Simulation summary

## rhombohedral NaBe₄P₃ [R-3m]
rVV10 results
calculated band-gap energy: 0.91 eV

## rhombohedral Ge₃Sn₆C [R3m], at 3 GPa
r2SCAN results
average volume per atom: 26.2 Å³ per atom

## rhombohedral F [R-3m], at 4 GPa
HSE06+D3 results
remark: without LO-TO splitting
top zone-centre optical mode: 1111 cm⁻¹

## cubic Rh₂CuGe [Fm-3m]
PBEsol results
electronic DOS in a window of about ±0.2 eV centered on the Fermi energy: 0.386 states/eV per atom
average band velocity magnitude at EF: 5.152 10⁵ m/s

## rhombohedral Ba₂LaRuO₆ [R-3], -1.5% biaxial strain in the (0001) plane
HLE17 results
remark: not the ground state
net magnetization: 0.30 Bohr magnetons per atom

## hexagonal YZrCu₂Ga₂ [P-6m2]
HSE06 results
calculated band-gap energy: 0.00 eV

## rhombohedral Rb₄BeAs₂ [R-3m], on the lattice of Cs4BeAs2
PBEsol results
wavenumber of the lowest-lying optical phonon at the Brillouin zone centre (negative if imaginary): 31.83 cm⁻¹

## cubic Zn₃HgSn₈ [Pm-3m]
HISS results
average volume per atom: 25.9 Å³ per atom

## Ni2CuAl3 [Cmmm]
MS1 results
average volume per atom: 12.1 Å³ per atom

## monoclinic MnFeIr₆Al₄ [C2/m]
PBEsol results
average volume per atom: 13.4 Å³ per atom

## tetragonal Cu₂AlBSe₄ [I-4]
evGW0@r2SCAN results
calculated smallest valence-to-conduction band gap at the same k-point: 2.374 eV

## La4SnSe3 [I4/mmm], +1.6% uniaxial strain along [100]
HISS results
average volume per atom: 30.6 Å³ per atom

## monoclinic BaZrAsPO₈ [Cm]
r2SCAN results
calculated smallest valence-to-conduction band gap at the same k-point: 4.767 eV

## orthorhombic Mo₂Sn₃Si [Fmm2]
PBEsol results
average volume per atom: 19.0 Å³ per atom

## trigonal La₂Ag₂SiAl [P3m1]
PBEsol results
elastic stiffness c33: 70.68 GPa
elastic stiffness c44: 35.19 GPa
Drude ħω_p (rms average over x, y and z): 2.711 eV
in-plane Drude plasma frequency: 3.018 eV
c-axis Drude plasma frequency: 1.956 eV
directionally averaged resistivity–mean free path product: 20.66 10⁻¹⁶ Ω m²

## monoclinic BaSr₂Zn₃O₆ [C2]
BEEF-vdW results
calculated smallest valence-to-conduction band gap at the same k-point: 2.272 eV

## trigonal CoNi₃Pd₂ [P3m1]
r2SCAN results
net magnetization: 0.78 Bohr magnetons per atom

## MnP-type WP [Pnma], +1.5% biaxial strain in the (001) plane
PBEsol results
wavenumber of the lowest-lying optical phonon at the Brillouin zone centre (negative if imaginary): 125.6 cm⁻¹

## Sc2InAl2N5 [C2/m], +1% biaxial strain in the (001) plane
HISS results
calculated smallest valence-to-conduction band gap at the same k-point: 3.815 eV

## monoclinic Sr₂Sn₄Te₅S [C2/m]
LDA results
formation energy from the elements: -0.85 eV atom⁻¹

## H₄NBr phase III, +1.5% uniaxial strain along [100]
r2SCAN+D3(BJ) results
E(ε) − E(0): 0.181 meV/atom
σ (uniaxial, tension positive): 0.340 GPa

## hexagonal W₂N [P6₃/mmc], +3% biaxial strain in the (10-10) plane
PET-MAD-S 1.6 (machine-learned potential) results
average volume per atom: 12.5 Å³ per atom

## Ca8AgAu3 [P422]
PBEsol results
formation energy from the elements: -0.48 eV atom⁻¹

## Cs2AgCl7 [I4/mmm], +1.6% uniaxial strain along [001]
DD-RSH-CAM results
calculated band-gap energy: 2.55 eV